GGA-PBEsol run on (Zn, Hf)-codoped w-Al0.75Sc0.25N with Zn on 2.08% and Hf on 2.08% of cation sites, zero stress, one Al34Sc12HfZnN48 special quasirandom structure (SQS) (remark: not checked against measurements) finished: a lattice parameter = 3.237 angstrom, lattice parameter c = 5.006 angstrom